First-principles data

r²SCAN predicts that an O atom (bonded to 3 In; 3.47 Å from the defect) at interstitial H (charge -1; as a hydroxyl; nearest metals In at 2.6 Å, In at 2.7 Å, In at 2.9 Å, In at 3.2 Å and In at 3.2 Å) in amorphous In$_2$O$_3$ (a-In$_2$O$_3$) (remark: such values missed their lab check; a learned potential made the glass; metals trap two of the electrons, and in HSE06 such forms are almost never as stable as charge +1; includes a lasting rearrangement of the glass) has a ¹⁷O QCC (C_Q) of 4.08 MHz and a η (EFG) of 0.54.
r²SCAN gives an O atom (bonded to 2 In and 2 Ga; 2.77 Å from the defect) at interstitial H (charge -1; as H on metal; nearest metals Ga at 1.5 Å, Ga at 1.9 Å, Ga at 2.8 Å, In at 3.0 Å and Ga at 3.1 Å) in amorphous In-Ga-O with In:Ga = 1:2 (remark: such values missed their lab check; a learned potential made the glass; usually not the lowest form at this charge) a ¹⁷O QCC (C_Q) of 2.90 MHz and a η (EFG) of 0.87.
r²SCAN predicts that an O atom (bonded to 2 In and 1 Zn; 3.68 Å from the defect) at an O vacancy (charge +2; the missing O was bonded to 1 In and 3 Zn; nearest metals Zn at 1.9 Å, Zn at 2.3 Å, Zn at 2.4 Å, In at 2.5 Å and In at 3.3 Å) in amorphous In-Zn-O with In:Zn = 2:1 (remark: such values missed their lab check; a learned potential made the glass) has a ¹⁷O QCC (C_Q) of 4.44 MHz and a η (EFG) of 0.68.
r²SCAN gives an O atom (bonded to 3 In and 1 Ga; 2.98 Å from the defect) at an O vacancy holding one H (charge -1; as H on metal; the missing O was bonded to 2 In and 1 Ga; nearest metals In at 1.9 Å, In at 2.1 Å, Ga at 2.4 Å, Ga at 3.3 Å and Ga at 3.4 Å) in amorphous In-Ga-Zn oxide (In:Ga:Zn = 3:2:1) (remark: such values missed their lab check; a learned potential made the glass; it may ionize in a larger cell; metals trap two of the electrons, and in HSE06 such forms are almost never as stable as charge +1) a ¹⁷O QCC (C_Q) of 3.34 MHz and a η (EFG) of 0.51.
LAK on r2SCAN geometries predicts that an O atom (bonded to 2 In and 2 Zn; 2.73 Å from the defect) at interstitial H (charge +1; as a hydroxyl; nearest metals Zn at 2.4 Å, Zn at 2.5 Å, In at 2.6 Å, In at 2.7 Å and In at 2.7 Å) in amorphous In-Zn oxide (In:Zn = 1:3) (remark: such values missed their lab check; a learned potential made the glass) has a ¹⁷O QCC (C_Q) of 1.77 MHz.
HSE06 on r2SCAN geometries gives an O atom (bonded to 3 Ga and 1 Zn at 1.85 to 2.17 Å) in amorphous multicomponent oxide with In, Ga and Zn cations in a mole ratio of 1:4:1 (pristine, quenched model 7) (remark: such values missed their lab check; a learned potential made the glass) a ¹⁷O QCC (C_Q) of -2.55 MHz.
HSE06 on r2SCAN geometries predicts that an O atom (bonded to 3 In at 2.05 to 2.21 Å) in amorphous multicomponent oxide with In, Ga and Zn cations in a mole ratio of 5:1:3 (pristine, quenched model 6) (remark: such values missed their lab check; a learned potential made the glass) has a ¹⁷O QCC (C_Q) of 6.24 MHz.
HSE06 on r2SCAN geometries predicts that an O atom (bonded to 4 In; 3.08 Å from the defect) at interstitial H (charge +1; as a hydroxyl; nearest metals In at 2.4 Å, In at 2.6 Å, In at 2.7 Å, In at 2.8 Å and In at 3.1 Å) in amorphous multicomponent oxide with In, Ga and Zn cations in a mole ratio of 10:1:1 (remark: such values missed their lab check; a learned potential made the glass; the sign means little, as η is near 1) has a ¹⁷O QCC (C_Q) of -2.62 MHz.
HSE06 on r2SCAN geometries predicts that an O atom (bonded to 1 Ga and 2 Zn; to 1 Ga and 3 Zn without the defect; 3.77 Å from the defect) at interstitial H (charge -1; as a hydroxyl; nearest metals Ga at 2.5 Å, Ga at 2.7 Å, Ga at 3.1 Å, Ga at 3.3 Å and Ga at 3.3 Å) in amorphous Ga-Zn-O with Ga:Zn = 2:1 (remark: such values missed their lab check; a learned potential made the glass; metals trap two of the electrons; includes a lasting rearrangement of the glass) has a ¹⁷O QCC (C_Q) of 4.90 MHz.
HSE06 on r2SCAN geometries gives an O atom (bonded to 3 In; 3.68 Å from the defect) at interstitial H (charge -1; as H on metal; nearest metals In at 1.9 Å, In at 1.9 Å, In at 2.3 Å, In at 3.0 Å and Zn at 3.6 Å) in amorphous In-Zn oxide (In:Zn = 5:1) (remark: such values missed their lab check; a learned potential made the glass; usually not the lowest form at this charge) a ¹⁷O QCC (C_Q) of 6.35 MHz.
r²SCAN gives an O atom (bonded to 2 In and 2 Ga at 1.94 to 2.36 Å) in amorphous In-Ga-O with In:Ga = 2:1 (pristine, quenched model 4) (remark: such values missed their lab check; a learned potential made the glass; the sign means little, as η is near 1) a ¹⁷O QCC (C_Q) of 2.67 MHz and a η (EFG) of 0.92.
HSE06 on r2SCAN geometries gives an O atom (bonded to 1 Ga and 2 Zn; 3.18 Å from the defect) at an O vacancy holding one H (charge +1; as H on metal; the missing O was bonded to 4 Zn; nearest metals Zn at 1.9 Å, Zn at 2.0 Å, Zn at 2.0 Å, Zn at 2.4 Å and Zn at 3.1 Å) in amorphous Ga-Zn-O with Ga:Zn = 1:5 (remark: such values missed their lab check; a learned potential made the glass) a ¹⁷O QCC (C_Q) of 4.89 MHz.
r²SCAN gives an O atom (bonded to 1 In, 2 Ga and 1 Zn at 1.92 to 2.18 Å) in amorphous multicomponent oxide with In, Ga and Zn cations in a mole ratio of 1:2:1 (pristine, quenched model 8) (remark: such values missed their lab check; a learned potential made the glass) a ¹⁷O QCC (C_Q) of -1.25 MHz and a η (EFG) of 0.27.
LAK on r2SCAN geometries predicts that an O atom (bonded to 2 Ga and 1 Zn; 3.10 Å from the defect) at interstitial H (charge +1; as a hydroxyl; nearest metals Ga at 2.5 Å, In at 2.5 Å, Ga at 2.8 Å, Zn at 2.9 Å and In at 2.9 Å) in amorphous multicomponent oxide with In, Ga and Zn cations in a mole ratio of 2:1:3 (remark: such values missed their lab check; a learned potential made the glass) has a ¹⁷O QCC (C_Q) of 5.47 MHz.
HSE06 on r2SCAN geometries gives an O atom (bonded to 3 Ga; 2.91 Å from the defect) at an O vacancy holding two H (charge 0; as two H on metals; the missing O was bonded to 3 Ga; nearest metals Ga at 1.8 Å, Ga at 2.1 Å, Ga at 2.2 Å, Ga at 3.1 Å and Zn at 3.4 Å) in amorphous Ga-Zn-O with Ga:Zn = 5:1 (remark: such values missed their lab check; a learned potential made the glass) a ¹⁷O QCC (C_Q) of 4.99 MHz.
r²SCAN predicts that an O atom (bonded to 1 In and 3 Zn; 3.08 Å from the defect) at an O vacancy (charge +2; the missing O was bonded to 4 Zn; nearest metals Zn at 2.1 Å, Zn at 2.4 Å, Zn at 2.5 Å, Zn at 3.1 Å and Zn at 3.2 Å) in amorphous In-Zn-O with In:Zn = 1:5 (remark: such values missed their lab check; a learned potential made the glass; includes a lasting rearrangement of the glass) has a ¹⁷O QCC (C_Q) of 4.02 MHz and a η (EFG) of 0.71.
LAK on r2SCAN geometries predicts that an O atom (bonded to 3 Ga; 2.55 Å from the defect) at an O vacancy holding one H (charge +1; as H on metal; the missing O was bonded to 3 Ga; nearest metals Ga at 1.9 Å, Ga at 2.2 Å, Ga at 2.6 Å, Ga at 2.7 Å and Ga at 2.9 Å) in amorphous Ga$_2$O$_3$ (a-Ga$_2$O$_3$) (remark: such values missed their lab check; a learned potential made the glass) has a ¹⁷O QCC (C_Q) of 4.73 MHz.
r²SCAN gives an O atom (bonded to 1 In and 3 Zn; 3.87 Å from the defect) at interstitial H (charge -1; as a hydroxyl; nearest metals Zn at 2.4 Å, Zn at 2.4 Å, In at 2.6 Å, In at 2.7 Å and Zn at 2.7 Å) in amorphous In-Zn oxide (In:Zn = 1:2) (remark: such values missed their lab check; a learned potential made the glass; it may ionize in a larger cell; metals trap two of the electrons, and in HSE06 such forms are almost never as stable as charge +1; includes a lasting rearrangement of the glass) a ¹⁷O QCC (C_Q) of -3.98 MHz and a η (EFG) of 0.49.
HSE06 on r2SCAN geometries gives an O atom (bonded to 3 In at 2.07 to 2.10 Å) in amorphous In-Ga-Zn oxide (In:Ga:Zn = 3:1:1) (defect-free, quenched sample 5) (remark: such values missed their lab check; a learned potential made the glass) a ¹⁷O QCC (C_Q) of 4.16 MHz.
r²SCAN gives an O atom (bonded to 1 Ga and 2 Zn; 3.07 Å from the defect) at interstitial H (charge -1; as H on metal; nearest metals Ga at 1.6 Å, Zn at 2.9 Å, Zn at 3.1 Å, Ga at 3.2 Å and Zn at 3.4 Å) in amorphous Ga-Zn-O with Ga:Zn = 1:2 (remark: such values missed their lab check; a learned potential made the glass; usually not the lowest form at this charge) a ¹⁷O QCC (C_Q) of 4.31 MHz and a η (EFG) of 0.54.
HSE06 on r2SCAN geometries gives an O atom (bonded to 2 In and 1 Ga; 3.44 Å from the defect) at interstitial H (charge -1; as H on metal; nearest metals In at 1.9 Å, In at 1.9 Å, In at 2.8 Å, Ga at 3.0 Å and Ga at 3.1 Å) in amorphous multicomponent oxide with In, Ga and Zn cations in a mole ratio of 2:3:1 (remark: such values missed their lab check; a learned potential made the glass; usually not the lowest form at this charge; includes a lasting rearrangement of the glass) a ¹⁷O QCC (C_Q) of 5.34 MHz.
HSE06 on r2SCAN geometries gives an O atom (bonded to 1 In, 1 Ga and 1 Zn; to 1 In, 1 Ga and 2 Zn without the defect; 3.83 Å from the defect) at interstitial H (charge +1; as a hydroxyl; nearest metals Ga at 2.5 Å, Ga at 2.5 Å, In at 2.8 Å, In at 2.8 Å and Ga at 3.2 Å) in amorphous InGaZnO$_4$ (a-InGaZnO$_4$) (remark: such values missed their lab check; a learned potential made the glass; includes a lasting rearrangement of the glass) a ¹⁷O QCC (C_Q) of 4.87 MHz.
r²SCAN predicts that an O atom (bonded to 1 In, 1 Ga and 2 Zn; 3.55 Å from the defect) at interstitial H (charge +1; as a hydroxyl; nearest metals Zn at 2.5 Å, Ga at 2.5 Å, Zn at 2.5 Å, In at 2.7 Å and In at 2.7 Å) in amorphous multicomponent oxide with In, Ga and Zn cations in a mole ratio of 2:1:2 (remark: such values missed their lab check; a learned potential made the glass; includes a lasting rearrangement of the glass) has a ¹⁷O QCC (C_Q) of 2.35 MHz and a η (EFG) of 0.36.
LAK on r2SCAN geometries gives an O atom (bonded to 1 Ga and 3 Zn; to 1 Ga and 2 Zn without the defect; 3.01 Å from the defect) at an O vacancy (charge +2; the missing O was bonded to 2 Ga and 1 Zn; nearest metals Ga at 1.9 Å, Zn at 2.1 Å, Ga at 2.6 Å, Ga at 3.2 Å and Zn at 3.3 Å) in amorphous multicomponent oxide with In, Ga and Zn cations in a mole ratio of 1:3:2 (remark: such values missed their lab check; a learned potential made the glass) a ¹⁷O QCC (C_Q) of 3.62 MHz.
r²SCAN predicts that an O atom (bonded to 1 In and 2 Ga; 2.33 Å from the defect) at an O vacancy (charge +2; the missing O was bonded to 2 In and 2 Ga; nearest metals Ga at 1.7 Å, Ga at 2.2 Å, In at 2.5 Å, In at 2.9 Å and Ga at 3.1 Å) in amorphous In-Ga-O with In:Ga = 1:5 (remark: such values missed their lab check; a learned potential made the glass; includes a lasting rearrangement of the glass) has a ¹⁷O QCC (C_Q) of 5.61 MHz and a η (EFG) of 0.83.
r²SCAN gives an O atom (bonded to 3 Ga; 3.30 Å from the defect) at an O vacancy (charge +2; the missing O was bonded to 3 Ga; nearest metals Ga at 2.0 Å, Ga at 2.2 Å, Ga at 2.3 Å, Ga at 3.2 Å and In at 3.5 Å) in amorphous In-Ga oxide (In:Ga = 1:1) (remark: such values missed their lab check; a learned potential made the glass) a ¹⁷O QCC (C_Q) of 6.63 MHz and a η (EFG) of 0.45.
LAK on r2SCAN geometries predicts that an O atom (bonded to 2 In and 2 Zn; 2.62 Å from the defect) at an O vacancy holding one H (charge -1; as H on metal; the missing O was bonded to 1 In and 2 Zn; nearest metals Zn at 1.6 Å, Zn at 1.8 Å, In at 1.8 Å, In at 2.8 Å and Zn at 2.8 Å) in amorphous multicomponent oxide with In, Ga and Zn cations in a mole ratio of 1:1:4 (remark: such values missed their lab check; a learned potential made the glass; metals trap two of the electrons, and in HSE06 such forms are almost never as stable as charge +1) has a ¹⁷O QCC (C_Q) of -2.09 MHz.